Computed values

We ran PET-OMat-S (machine-learned potential) on intermetallic PdAu (space group P-6m2) and found that its volume per atom is 16.6 Å^3/atom.